Simulation summary

[r2SCAN meta-GGA] GaSb (gallium antimonide) (F-43m), substitutional Mg on the Ga site at the Ga-core 30° Shockley partial, Burgers vector 1/6⟨112⟩, line along ⟨110⟩, glide plane (111), core structure: glide set, with its core atoms paired along the line, one defect per 17.3 Å of line: dNN(Mg), bulk, q = -1 = 2.74 angstrom, Lowdin charge of Mg, bulk defect in charge state -1 = 1.35 e